DFT results

| Crystal | Symmetry | Case | Method | Remark | γ_surf [J m⁻²] |
|---|---|---|---|---|---|
| Ba3GeO | Pnma | (100) face, 3.8 Å thick film | hybrid DFT (HSE06) | doubtful: it includes the strain energy of another functional's geometry | 0.5 |
| RhCo3Ni2 | P3m1 | (11-20) surface, 3.8 Å film | vdW-DF-C09 | doubtful: it includes the strain energy of another functional's geometry | 3.2 |
| Pt3Pd2Ga | C2/m | (010) surface, 4.2 Å film | PET-MAD-S 1.6 (machine-learned potential) | - | 1.8 |
| CaSr4S5 | I4/mmm | (100) face, 6.3 Å thick film | PET-OMAD-S (machine-learned potential) | - | 0.9 |
| Al2Zn2Au5 | C2/m | (001) face, 20.7 Å thick film | DFT (r2SCAN) | doubtful: the cells may differ in a second way, such as a distortion that only some of them made, so their differences needn't come from the stated change | 0.7 |
| NiPdGe2 | P2_1/m | (010) face, 3.5 Å thick film | HISS | doubtful: it includes the strain energy of another functional's geometry | 1.3 |
| AlLaSi2 | P-3m1 | (11-20) face, 8.3 Å thick film | BEEF-vdW | doubtful: it includes the strain energy of another functional's geometry | 1.0 |
| CsCl-type CoSc | - | (110) face, 10.9 Å thick film | DFT (PBEsol) | doubtful | 2.0 |